DFT results

r2SCAN predicts that Hf3SiC2 [#194] has a magnetic moment per atom of 0.00 Bohr magnetons per atom. r2SCAN+rVV10 with HSE06 band edges gives the monoclinic La2Si2O7(011)/cubic Si(110) heterojunction a ΔEv (La2Si2O7 relative to Si) of -2.55 eV and a ΔEc (La2Si2O7 relative to Si) of 3.28 eV. r2SCAN+rVV10 gives rhombohedral MoS2(0001)/tetragonal GeO2(110) an ideal work of separation (W_sep) of 0.355 J m-2, a shortest nearest-neighbor distance across the interface of 3.03 angstrom and an interface dipole Δ of -0.116 eV. r2SCAN+rVV10 predicts that rhombohedral NiS(11-20)/orthorhombic Nb3B4(001) has an ideal work of separation (W_sep) of 3.37 J m-2, a shortest nearest-neighbor distance across the interface of 2.22 angstrom and a work function difference (NiS minus Nb3B4) of 1.64 eV. r2SCAN+rVV10 with HSE06 band edges gives a film of cubic NdSe(100) on defect chalcopyrite ZnIn2Se4(100) (remark: this method failed a lab check: a barrier's change between two metals on one substrate; 4f levels left out) a φBn of -0.0308 eV and a φBp of 1.85 eV. r2SCAN+rVV10 predicts that cubic BaSe(100)/monoclinic Sc2Si2O7(010) has an ideal work of separation (W_sep) of 0.922 J m-2, a shortest nearest-neighbor distance across the interface of 2.58 angstrom and an interface dipole Δ of 0.568 eV. r2SCAN+rVV10 gives tetragonal TiAl(110)/cubic TiPtGe(110) (remark: this method failed a lab check: work of separation) an ideal work of separation (W_sep) of 3.24 J m-2. r2SCAN+rVV10 with HSE06 band edges predicts that a film of hexagonal WN(10-12) on hexagonal CuAlO2(10-10) (remark: this method failed a lab check: a barrier's change between two metals on one substrate) has a φBn of 1.01 eV and a φBp of 2.49 eV. r2SCAN+rVV10 predicts that tetragonal BaO2(001)/orthorhombic SrSnO3(010) has an ideal work of separation (W_sep) of 0.707 J m-2, a shortest nearest-neighbor distance across the interface of 2.28 angstrom and an interface dipole Δ of -0.643 eV. r2SCAN predicts that Ta2Si [#140] has a Wad on GaN(10−10) (r2SCAN) of 2.72 J m-2. r2SCAN with HSE06 band edges predicts that Ba on Ga2AsP(001) (remark: this method failed a lab check: a barrier's change between two contacts on one III–V crystal; this method failed a lab check: a barrier's change between two nitrides or other such compounds on Si or Ge) has a φBn of 1.11 eV and a φBp of 0.701 eV. r2SCAN+rVV10 predicts that Pnma LaGaO3(100) on Pnma LaRhO3(100) has an ideal work of separation (W_sep) of 3.32 J m-2, a shortest nearest-neighbor distance across the interface of 1.99 angstrom and an interface dipole Δ of 0.394 eV. r2SCAN+rVV10 gives rhombohedral Sb [R-3m] a r2SCAN+rVV10 work of adhesion to MgO(001) of 0.31 J m-2 and a specific interfacial energy σ with the (001) face of MgO calculated using r2SCAN+rVV10 of 1.25 J m-2. r2SCAN+rVV10 gives rhombohedral Ni3Se2(10-11)/cubic BaMoO3(100) an ideal work of separation (W_sep) of 1.34 J m-2, a shortest nearest-neighbor distance across the interface of 2.57 angstrom and a work function difference (Ni3Se2 minus BaMoO3) of 1.42 eV. r2SCAN predicts that an Er3Si5/Cd2SeTe(001) stack has a specific interfacial energy of -0.174 J m-2. r2SCAN+rVV10 predicts that hexagonal YGa2(11-20)/orthorhombic BaCl2(001) (remark: this method failed a lab check: work of separation) has an ideal work of separation (W_sep) of 0.596 J m-2. r2SCAN+rVV10 gives P63/mmc Mg(0001) on I4/mmm In(101) an ideal work of separation (W_sep) of 1.15 J m-2, a shortest nearest-neighbor distance across the interface of 2.92 angstrom and a work function difference (Mg minus In) of -0.0742 eV. r2SCAN predicts that Zn3Se2S [#9] has a magnetic moment per atom of 0.00 Bohr magnetons per atom. r2SCAN+rVV10 with HSE06 band edges predicts that the grossite CaAl4O7(110)/cubic Ge(111) heterojunction has a ΔEv (CaAl4O7 relative to Ge) of -4.27 eV and a ΔEc (CaAl4O7 relative to Ge) of 0.934 eV. r2SCAN+rVV10 predicts that hexagonal BN(0001)/orthorhombic KO(110) has an ideal work of separation (W_sep) of 0.404 J m-2, a shortest nearest-neighbor distance across the interface of 1.60 angstrom and an interface dipole Δ of 1.66 eV. HSE06+SOC predicts that the junction between GaSb and In0.0625Ga0.9375As0.3125Sb0.6875 on GaSb(001) has a ΔEc (In0.0625Ga0.9375As0.3125Sb0.6875 relative to GaSb) of -0.328 eV, a ΔEv (GaSb relative to In0.0625Ga0.9375As0.3125Sb0.6875) of 0.0401 eV, a calculated Eg(GaSb) of 0.589 eV and a calculated Eg(In0.0625Ga0.9375As0.3125Sb0.6875) of 0.301 eV. HSE06+SOC gives the junction between Zn0.9375Cd0.0625O and Zn0.875Mg0.125O on Mg0.25Zn0.75O(0001) a ΔEc (Zn0.875Mg0.125O relative to Zn0.9375Cd0.0625O) of 0.318 eV, a calculated Eg(Cd0.0625Zn0.9375O) of 2.29 eV and a calculated Eg(Mg0.125Zn0.875O) of 2.74 eV. r2SCAN predicts that L10 AgPd has a ΔEf of -0.06 eV atom⁻¹. r2SCAN+rVV10 with HSE06 band edges predicts that the tetragonal Ba2HfS4(001)/cubic CaTe(100) heterojunction has a ΔEv (Ba2HfS4 relative to CaTe) of -1.17 eV and a ΔEc (Ba2HfS4 relative to CaTe) of -1.58 eV. r2SCAN+rVV10 gives monoclinic AlGa3N4(010) [wurtzite (11-20)]/orthorhombic TaVO5(100) an ideal work of separation (W_sep) of 0.751 J m-2, a shortest nearest-neighbor distance across the interface of 1.81 angstrom and an interface dipole Δ of -0.764 eV. r2SCAN+rVV10 gives body-centered tetragonal In(101)/fcc Au(110), coincidence cell 4 an ideal work of separation (W_sep) of 2.14 J m-2, a shortest nearest-neighbor distance across the interface of 2.75 angstrom and a work function difference (In minus Au) of -1.06 eV. r2SCAN+rVV10 predicts that hexagonal Pd2Si(0001)/hexagonal Sm(0001) has an ideal work of separation (W_sep) of 3.64 J m-2, a shortest nearest-neighbor distance across the interface of 2.94 angstrom and a work function difference (Pd2Si minus Sm) of 1.27 eV. r2SCAN+rVV10 gives TiSi2(001) [Fddd]/cubic TiIr3(111) an ideal work of separation (W_sep) of 5.30 J m-2, a shortest nearest-neighbor distance across the interface of 2.41 angstrom and a work function difference (TiSi2 minus TiIr3) of -1.39 eV. r2SCAN+rVV10 with HSE06 band edges predicts that Fm-3m Au(110) on P21/c Ba3P14(10-1), fit 3 (remark: this method failed a lab check: a barrier's change between two metals on one substrate) has a φBn of 1.18 eV and a φBp of 1.26 eV. r2SCAN+rVV10 with HSE06 band edges predicts that I41/amd HfSiO4(100) on F-43m ErNiSb(100) (remark: 4f levels left out) has a ΔEv (HfSiO4 relative to ErNiSb) of -4.91 eV and a ΔEc (HfSiO4 relative to ErNiSb) of 1.99 eV. r2SCAN+rVV10 predicts that Fm-3m Pt(100) on P63/mmc Tm(10-10), fit 4 has an ideal work of separation (W_sep) of 5.74 J m-2, a shortest nearest-neighbor distance across the interface of 2.58 angstrom and a work function difference (Pt minus Tm) of 2.25 eV. r2SCAN+rVV10 predicts that CsCl-type PrHg(110)/cubic CdTe(110) has a shortest nearest-neighbor distance across the interface of 2.86 angstrom and an interface dipole Δ of -0.960 eV.